Simulation summary

| Compound | System | Method | Remark | Activation energy of the vacancy hop relative to Cu's own (barrier difference less binding) [eV] |
|---|---|---|---|---|
| Be on Cu's site in amorphous Cu50Ta50 | mean over sites | PBEsol on r2SCAN geometries | the same calculation in r2SCAN missed its lab check; a learned potential made the glass; only 2 sites gave a value; sites were chosen for an easy hop of the host's atom | -0.03 |